[r2SCAN+D3(BJ)] rhombohedral Sr3LiSbO6 [#167]: heat of formation = -2.68 eV per atom
[DFT (PBEsol)] hcp Mg: near-Fermi-level density of states (DOS, window half-width ≈ 0.2 eV) = 0.376 states/eV per atom